DFT results

formula & system & functional & remark & result \\
\hline
Sn_6 on clean tetragonal W2N(001) (β-Mo2N structure) & lowest form found, unreacted with the surface & DFT (PBEsol) & the same calculation in r2SCAN+rVV10 missed its lab check; the surface is metastable, as it has a lower form & energy per atom to break the cluster up completely into isolated adatoms on the surface -0.39 eV; dissociation energy for loss of one atom as an isolated adatom -1.02 eV; energy cost of dividing into two surface-bound clusters with 4 and 2 atoms -0.17 eV; energy cost of dividing into two surface-bound clusters with 3 and 3 atoms -0.36 eV \\
Mo_2 cluster supported on a WS2 monolayer & lowest form found, unreacted with the surface & rev-vdW-DF2 & the same calculation in r2SCAN+rVV10 missed its lab check & energy per atom to break the cluster up completely into isolated adatoms on the surface 1.84 eV; dissociation energy for loss of one atom as an isolated adatom 3.69 eV; E/atom above the bulk metal 3.91 eV; cohesive energy per atom of the adsorbed cluster, including its bonding to the surface, vs. free atoms (positive = bound) 2.85 eV \\
In_2 cluster supported on a WSe2 monolayer & lowest form found, unreacted with the surface & HSE06+D3(BJ)//r2SCAN+rVV10 & the same calculation in r2SCAN+rVV10 missed its lab check & energy per atom to break the cluster up completely into isolated adatoms on the surface 0.32 eV; dissociation energy for loss of one atom as an isolated adatom 0.64 eV; cohesive energy per atom of the adsorbed cluster, including its bonding to the surface, vs. free atoms (positive = bound) 1.42 eV \\
Mo_6/SiO2(101) (α-cristobalite, 2.4 OSiMe3 nm⁻², 2.4 OH nm⁻²) & lowest form found, unreacted with the surface & r2SCAN+rVV10 & this method missed its lab check; an atom lies within the surface; may include a change of the surface itself; includes the cost of raising sunken adatoms to the surface; rests on an intact structure that is metastable against reacting with the surface & energy per atom to break the cluster up completely into isolated adatoms on the surface 2.51 eV; dissociation energy for loss of one atom as an isolated adatom 3.76 eV \\
Ru_4/O-TiN(111) (full O layer on the next N sites) & lowest form found, unreacted with the surface & RPBE & the same calculation in r2SCAN+rVV10 missed its lab check; an idealized termination & energy per atom to break the cluster up completely into isolated adatoms on the surface 1.07 eV; dissociation energy for loss of one atom as an isolated adatom 2.02 eV; E/atom above the bulk metal 2.80 eV; cohesive energy per atom of the adsorbed cluster, including its bonding to the surface, vs. free atoms (positive = bound) 3.17 eV \\
Ni_3 cluster supported on a MoS2 monolayer & lowest form found, unreacted with the surface & r2SCAN+rVV10 & this method missed its lab check & energy per atom to break the cluster up completely into isolated adatoms on the surface 0.09 eV; dissociation energy for loss of one atom as an isolated adatom 0.20 eV; E/atom above the bulk metal 1.49 eV; cohesive energy per atom of the adsorbed cluster, including its bonding to the surface, vs. free atoms (positive = bound) 3.36 eV \\
cluster of 3 Cu atoms on the 2×1-reconstructed Si(100) surface with one F adsorbed on each dimer atom & lowest form found, including any reaction with the surface & rev-vdW-DF2 & the same calculation in r2SCAN+rVV10 missed its lab check; an atom lies within the surface; includes the cost of raising sunken adatoms to the surface; it reacts with the surface, and a lower structure may well be missing & energy per atom to break the cluster up completely into isolated adatoms on the surface 0.57 eV \\
Cu_4 cluster supported on a MoTe2 monolayer & lowest form found, unreacted with the surface & rev-vdW-DF2 & the same calculation in r2SCAN+rVV10 missed its lab check & energy per atom to break the cluster up completely into isolated adatoms on the surface 0.71 eV; dissociation energy for loss of one atom as an isolated adatom 1.10 eV; E/atom above the bulk metal 1.53 eV; cohesive energy per atom of the adsorbed cluster, including its bonding to the surface, vs. free atoms (positive = bound) 2.07 eV; energy cost of dividing into two surface-bound clusters with 2 and 2 atoms 1.24 eV \\
Rh 6-mer on monolayer hexagonal BN & lowest form found, unreacted with the surface & rev-vdW-DF2 & the same calculation in r2SCAN+rVV10 missed its lab check & energy per atom to break the cluster up completely into isolated adatoms on the surface 2.27 eV; dissociation energy for loss of one atom as an isolated adatom 3.14 eV; E/atom above the bulk metal 2.49 eV; cohesive energy per atom of the adsorbed cluster, including its bonding to the surface, vs. free atoms (positive = bound) 3.62 eV; energy cost of dividing into two surface-bound clusters with 4 and 2 atoms 4.29 eV; energy cost of dividing into two surface-bound clusters with 3 and 3 atoms 5.26 eV \\
a 6-atom Cu cluster on Mo(110) & lowest form found, unreacted with the surface & r2SCAN+rVV10 & this method missed its lab check & energy per atom to break the cluster up completely into isolated adatoms on the surface 0.33 eV; dissociation energy for loss of one atom as an isolated adatom 0.48 eV; E/atom above the bulk metal 0.05 eV; cohesive energy per atom of the adsorbed cluster, including its bonding to the surface, vs. free atoms (positive = bound) 4.08 eV; energy cost of dividing into two surface-bound clusters with 4 and 2 atoms 0.62 eV; energy cost of dividing into two surface-bound clusters with 3 and 3 atoms 0.75 eV \\
Mo_6 on clean RuAl(110) & lowest form found, unreacted with the surface & DFT (PBEsol) & the same calculation in r2SCAN+rVV10 missed its lab check & energy per atom to break the cluster up completely into isolated adatoms on the surface 0.39 eV; dissociation energy for loss of one atom as an isolated adatom 0.56 eV; E/atom above the bulk metal 1.04 eV; cohesive energy per atom of the adsorbed cluster, including its bonding to the surface, vs. free atoms (positive = bound) 6.08 eV; energy cost of dividing into two surface-bound clusters with 4 and 2 atoms 1.42 eV; energy cost of dividing into two surface-bound clusters with 3 and 3 atoms 1.22 eV \\
a 6-atom Mo cluster on θ-TaN(0001), with a full layer of NH in the places of the next N & lowest form found, unreacted with the surface & DFT (PBEsol) & the same calculation in r2SCAN+rVV10 missed its lab check; a larger cell may hold a lower, longer shape; rests on an intact structure that is metastable against reacting with the surface; an idealized termination & energy per atom to break the cluster up completely into isolated adatoms on the surface 1.02 eV; E/atom above the bulk metal 2.40 eV; cohesive energy per atom of the adsorbed cluster, including its bonding to the surface, vs. free atoms (positive = bound) 4.72 eV; energy cost of dividing into two surface-bound clusters with 4 and 2 atoms 1.80 eV; energy cost of dividing into two surface-bound clusters with 3 and 3 atoms 1.68 eV \\
supported W_6 cluster on 1L PtSe2 (1T polytype) & lowest form found, unreacted with the surface & DFT (PBEsol) & the same calculation in r2SCAN+rVV10 missed its lab check; a larger cell may hold a lower, longer shape; includes a reaction with the surface; rests on an intact structure that is metastable against reacting with the surface & energy per atom to break the cluster up completely into isolated adatoms on the surface -0.94 eV \\
cluster of 4 Mo atoms on Ru(0001) precovered with 0.25 ML of O at hcp sites in a (2×2) pattern & lowest form found, unreacted with the surface & DFT (PBEsol) & the same calculation in r2SCAN+rVV10 missed its lab check; a larger cell may hold a lower, longer shape; rests on an intact structure that is metastable against reacting with the surface & energy per atom to break the cluster up completely into isolated adatoms on the surface 0.79 eV; dissociation energy for loss of one atom as an isolated adatom 0.97 eV; E/atom above the bulk metal 1.55 eV; cohesive energy per atom of the adsorbed cluster, including its bonding to the surface, vs. free atoms (positive = bound) 5.57 eV; energy cost of dividing into two surface-bound clusters with 2 and 2 atoms 1.24 eV \\
3-atom gold cluster adsorbed on the hydrogen-passivated 4H-SiC(0001) surface (one H per outermost Si) & lowest form found, including any reaction with the surface & DFT (PBEsol) & the same calculation in r2SCAN+rVV10 missed its lab check; it reacts with the surface, and a lower structure may well be missing & energy per atom to break the cluster up completely into isolated adatoms on the surface 1.05 eV; E/atom above the bulk metal 1.38 eV; cohesive energy per atom of the adsorbed cluster, including its bonding to the surface, vs. free atoms (positive = bound) 2.35 eV \\
Ta_3 on clean AlN(10-10) & lowest form found, unreacted with the surface & r2SCAN+rVV10 & this method missed its lab check; the flat form isn't level & energy per atom to break the cluster up completely into isolated adatoms on the surface 1.25 eV; E/atom above the bulk metal 2.41 eV; cohesive energy per atom of the adsorbed cluster, including its bonding to the surface, vs. free atoms (positive = bound) 5.89 eV \\